Calculated properties

compound & symmetry & case & method & remark & result \\
\hline
Sc$_5$Al$_3$ & P4/mmm, No. 123 & neutral Al vacancy defect (Vac$_\text{Al}$) (site 2 of 2), 32-atom cell & r2SCAN & - & average outward displacement of the defect's nearest neighbors -0.028 Å; maximum host-atom displacement 0.084 Å \\
Ti2Pd9Ge & P4/mmm & neutral Ge-on-Ti antisite, 48-atom cell & r2SCAN & - & average outward displacement of the defect's nearest neighbors 0.021 Å; maximum host-atom displacement 0.468 Å \\
Hf$_4$TaNb$_3$N$_8$ & Pm, No. 6 & neutral antisite Ta on the Nb sublattice (Ta$_\text{Nb}$) (site 3 of 3), 32-atom cell & r2SCAN & - & average outward displacement of the defect's nearest neighbors -0.019 Å; maximum host-atom displacement 0.021 Å \\
Hf3Zr3TiN8 & R-3m & neutral Zr-on-Hf antisite, 30-atom cell & r2SCAN & - & average outward displacement of the defect's nearest neighbors 0.022 Å; maximum host-atom displacement 0.025 Å \\
VMoIr$_6$ & P-6m2, No. 187 & neutral antisite vanadium on the Ir sublattice (site 2 of 2), 24-atom cell & r2SCAN & - & average outward displacement of the defect's nearest neighbors -0.013 Å; maximum host-atom displacement 0.061 Å \\
La$_5$Ti$_2$O$_{12}$ & C2/m, No. 12 & neutral Ti vacancy defect (Vac$_\text{Ti}$), 38-atom cell & r2SCAN & - & average outward displacement of the defect's nearest neighbors 0.406 Å; maximum host-atom displacement 0.674 Å \\
ScCoAl$_5$ & P4/mmm, No. 123 & neutral antisite Al on the Sc sublattice (Al$_\text{Sc}$), 28-atom cell & r2SCAN & - & average outward displacement of the defect's nearest neighbors -0.027 Å; maximum host-atom displacement 0.065 Å \\
MgC$_5$P$_2$H$_{16}$O$_9$Cl$_2$ & P-1, No. 2 & neutral C vacancy defect (Vac$_\text{C}$) (site 3 of 5), 70-atom cell & r²SCAN+D3(BJ) & doubtful: the result may have an error that comes from the set-up or the analysis & average outward displacement of the defect's nearest neighbors -0.898 Å \\